First-principles data

We ran r²SCAN on trigonal AlCo2(11-20) (P-3m1) (thickness t = 7.9 Å) and found that its work function is 4.90 eV.